{"compound": "hexagonal HgO (mercury monoxide)", "space_group": "#186", "method": "RPA@r2SCAN", "remark": "doubtful: it includes the strain energy of another functional's geometry", "energy difference ΔE vs. the rock salt (B1) structure [meV atom⁻¹]": 15.82}
{"compound": "cubic BiTe (bismuth monotelluride)", "space_group": "#216", "method": "DFT (LDA)", "energy difference ΔE vs. the rock salt (B1) structure [meV atom⁻¹]": 360.4}